Simulation summary

Formula  Symmetry  System  Method  Result
Fe-Au compound FeAu  #166  -  r²SCAN  net magnetization 1.52 μ_B/atom
Y-Au-Zn compound Y4AuZn  #123  (001) in-plane biaxial strain of +2.4%  GGA-PBEsol  average DOS within approximately ±0.2 eV of the Fermi level 1.562 states/eV per atom; strain energy Es 6.205 meV atom⁻¹; average in-plane stress (tensile positive) 1.594 GPa